We ran r2SCAN + SOC on C14H20Cl4N2O4U (P-1) and found that its VB spin splitting is 0.00 meV, its valence-band spin-splitting constant is 0.00 eV Å, its conduction band spin-splitting energy is 0.00 meV and its spin-splitting coefficient α_CB is 0.00 eV Å. We ran r2SCAN + SOC on BaPF6Cl (R3m) and found that its VB spin splitting is 0.00 meV and its conduction band spin-splitting energy is 0.00 meV. We ran r2SCAN + SOC on Nb2S9 (P-1) and found that its VB spin splitting is 0.00 meV, its valence-band spin-splitting constant is 0.00 eV Å, its conduction band spin-splitting energy is 0.00 meV and its spin-splitting coefficient α_CB is 0.00 eV Å. When Sr6Si2NH (P2_1/c) is calculated with r2SCAN + SOC, the VB spin splitting is 0.00 meV, the valence-band spin-splitting constant is 0.00 eV Å, the conduction band spin-splitting energy is 0.00 meV and the spin-splitting coefficient α_CB is 0.00 eV Å. We ran r2SCAN + SOC on Hf2CoIrBi2 (Pm) and found that its VB spin splitting is 0.00 meV, its valence-band spin-splitting constant is 0.10 eV Å, its conduction band spin-splitting energy is 0.00 meV and its spin-splitting coefficient α_CB is 0.14 eV Å. When LiBa2AlS4 (P21/m) is calculated with r2SCAN + SOC, the VB spin splitting is 0.00 meV, the valence-band spin-splitting constant is 0.00 eV Å, the conduction band spin-splitting energy is 0.00 meV and the spin-splitting coefficient α_CB is 0.00 eV Å. We ran r2SCAN + SOC on C8H8N2O (P-1) and found that its VB spin splitting is 0.00 meV, its valence-band spin-splitting constant is 0.00 eV Å, its conduction band spin-splitting energy is 0.00 meV and its spin-splitting coefficient α_CB is 0.00 eV Å. We ran r2SCAN + SOC on CdSrKBr5 (C2/c) and found that its VB spin splitting is 0.00 meV, its valence-band spin-splitting constant is 0.00 eV Å, its conduction band spin-splitting energy is 0.00 meV and its spin-splitting coefficient α_CB is 0.00 eV Å. We ran r2SCAN + SOC on C13H10N2O3 (P-1) and found that its VB spin splitting is 0.00 meV, its valence-band spin-splitting constant is 0.00 eV Å, its conduction band spin-splitting energy is 0.00 meV and its spin-splitting coefficient α_CB is 0.00 eV Å. When RhInBa3O6 (R-3c) is calculated with r2SCAN + SOC, the VB spin splitting is 0.00 meV, the valence-band spin-splitting constant is 0.00 eV Å, the conduction band spin-splitting energy is 0.00 meV and the spin-splitting coefficient α_CB is 0.00 eV Å. We ran r2SCAN + SOC on Li2NaAsI6 (R3) and found that its VB spin splitting is 130 meV and its conduction band spin-splitting energy is 56 meV. We ran r2SCAN + SOC on AlBiSr2Se5 (Cmc2_1) and found that its VB spin splitting is 30 meV, its conduction band spin-splitting energy is 5 meV and its spin-splitting coefficient α_CB is 0.20 eV Å. We ran r2SCAN + SOC on K3Y2ScSe6 (C2/m) and found that its VB spin splitting is 0.00 meV, its valence-band spin-splitting constant is 0.00 eV Å, its conduction band spin-splitting energy is 0.00 meV and its spin-splitting coefficient α_CB is 0.00 eV Å. We ran r2SCAN + SOC on Cs6H5I (C2/m) and found that its VB spin splitting is 0.00 meV, its valence-band spin-splitting constant is 0.00 eV Å, its conduction band spin-splitting energy is 0.00 meV and its spin-splitting coefficient α_CB is 0.00 eV Å. When ordered inverse spinel dimagnesium titanate is calculated with r2SCAN + SOC, the VB spin splitting is 0.00 meV and the conduction band spin-splitting energy is 0.00 meV. We ran r2SCAN + SOC on ordered NaSn0.5Ge0.5Cl3 (R3) and found that its VB spin splitting is 0.00 meV, its valence-band spin-splitting constant is 0.09 eV Å, its conduction band spin-splitting energy is 33 meV and its spin-splitting coefficient α_CB is 0.38 eV Å. When Tl2TiTe3O12 (C2) is calculated with r2SCAN + SOC, the VB spin splitting is 0.00 meV and the conduction band spin-splitting energy is 0.00 meV. We ran r2SCAN + SOC on Na6Si2Se7 (C2/c) and found that its VB spin splitting is 0.00 meV, its valence-band spin-splitting constant is 0.00 eV Å, its conduction band spin-splitting energy is 0.00 meV and its spin-splitting coefficient α_CB is 0.00 eV Å. We ran r2SCAN + SOC on SnBi2S4 (C2/m) and found that its VB spin splitting is 0.00 meV, its valence-band spin-splitting constant is 0.00 eV Å, its conduction band spin-splitting energy is 0.00 meV and its spin-splitting coefficient α_CB is 0.00 eV Å. We ran r2SCAN + SOC on ZnAg2BaF6 (P2_1/c) and found that its VB spin splitting is 0.00 meV, its valence-band spin-splitting constant is 0.00 eV Å, its conduction band spin-splitting energy is 0.00 meV and its spin-splitting coefficient α_CB is 0.00 eV Å. When NbYSrBaO6 (P-1) is calculated with r2SCAN + SOC, the VB spin splitting is 0.00 meV, the valence-band spin-splitting constant is 0.00 eV Å, the conduction band spin-splitting energy is 0.00 meV and the spin-splitting coefficient α_CB is 0.00 eV Å. When PaAgCaS4 (Imma) is calculated with r2SCAN + SOC, the VB spin splitting is 0.00 meV, the valence-band spin-splitting constant is 0.00 eV Å, the conduction band spin-splitting energy is 0.00 meV and the spin-splitting coefficient α_CB is 0.00 eV Å. We ran r2SCAN + SOC on Sn3BaS4 (Pm) and found that its VB spin splitting is 4 meV, its valence-band spin-splitting constant is 0.22 eV Å and its conduction band spin-splitting energy is 54 meV. We ran r2SCAN + SOC on K5Na3Cl8 (R-3m) and found that its VB spin splitting is 0.00 meV, its valence-band spin-splitting constant is 0.00 eV Å, its conduction band spin-splitting energy is 0.00 meV and its spin-splitting coefficient α_CB is 0.00 eV Å.